MnP-type iridium monosilicide (100) [Pnma, orthorhombic], 11.1 Å thick film by PBEsol (remark: doubtful: it includes the strain energy of another functional's geometry) -> surface formation energy 2.84 J m-2
MnZnTe2 [P-3m1], (10-10) surface, 14.2 Å film by MACE-MPA-0 (machine-learned potential) -> surface formation energy 0.19 J m-2
L10 PtFe (110) [P4/mmm, tetragonal], 3.8 Å thick film by PBE (remark: doubtful: it includes the strain energy of another functional's geometry) -> surface formation energy 2.06 J m-2
manganese disulfide (MnS2) [Pa-3, cubic], (001) surface plane, 10.9 Å thick film by WC (remark: doubtful: it includes the strain energy of another functional's geometry) -> surface formation energy 1.21 J m-2
NbW2CrP2 [P4mm], (110) surface, 9.0 Å film by PET-OMat-S (machine-learned potential) -> surface formation energy 1.65 J m-2
Cu2NiSn [P21/m], (010) surface, 8.6 Å film by PBEsol -> surface formation energy 1.24 J m-2
L12 TiCo3 (111), 6.1 Å thick film by PBE (remark: doubtful: it includes the strain energy of another functional's geometry) -> surface formation energy 2.70 J m-2
HfSnO4 [Cmmm], (100) surface, 10.1 Å film by MACE-MPA-0 (machine-learned potential) -> surface formation energy 0.95 J m-2
aluminum nitride (AlN), (10-10) surface plane, 10.8 Å thick film by rSCAN (remark: doubtful: it includes the strain energy of another functional's geometry) -> surface formation energy 2.39 J m-2
dhcp aluminum (10-10), 12.4 Å thick film by PBE+D3(BJ) -> surface formation energy 1.23 J m-2; vs measured: Al (fcc, Fm-3m): mean surface energy = 1.169 J/m² (polycrystal, ultrasonic measurement)
Si2N2O [Cmc21], (010) surface, 8.3 Å film by r2SCAN -> surface formation energy 2.27 J m-2
TiIrSi2 [P21/m], (010) surface, 8.0 Å film by PET-MAD-S 1.6 (machine-learned potential) -> surface formation energy 1.45 J m-2
Ba1 Ge5 (110) [Imma, orthorhombic], 4.2 Å thick film by rSCAN (remark: doubtful: it includes the strain energy of another functional's geometry) -> surface formation energy 0.38 J m-2
wurtzite indium antimonide (10-10) [P63mc, hexagonal], 11.9 Å thick film by LDA (remark: doubtful: it includes the strain energy of another functional's geometry) -> surface formation energy 0.44 J m-2
sodium thioantimonate (Na3SbS4) [I-43m, cubic], (001) surface plane, 7.1 Å thick film by r2SCAN -> surface formation energy 0.25 J m-2
theta-Al2Cu [I4/mcm], (101) surface, 5.7 Å film by PBE -> surface formation energy 1.10 J m-2
SnF2 [Fm-3m], (111) surface, 16.7 Å film by PBEsol -> surface formation energy 0.12 J m-2
MgFeF4 [Cmmm], (100) surface, 10.0 Å film by PBEsol -> surface formation energy 0.57 J m-2
Al1 As4 Ga1 In2 (010) [Cm, monoclinic], 6.2 Å thick film by r2SCAN (remark: doubtful: it includes the strain energy of another functional's geometry) -> surface formation energy 0.70 J m-2
Mo1 O4 W1 (100) [Cmmm, orthorhombic], 7.0 Å thick film by PW91 (remark: doubtful: it includes the strain energy of another functional's geometry) -> surface formation energy 1.37 J m-2
Au1 Cu1 Sb2 (10-10) [P-3m1, trigonal], 11.1 Å thick film by r2SCAN (remark: doubtful: it includes the strain energy of another functional's geometry) -> surface formation energy 0.33 J m-2
aluminum monoxycarbide (Al2CO) [P-6m2, hexagonal], (11-20) surface plane, 5.2 Å thick film by PBEsol -> surface formation energy 1.42 J m-2
ThCr2Si2-type LaPd2As2 (100), 10.6 Å thick film by LDA -> surface formation energy 1.29 J m-2
β-antimony tetroxide (001), 6.5 Å thick film by PBE+rVV10L (remark: doubtful: it includes the strain energy of another functional's geometry) -> surface formation energy 1.30 J m-2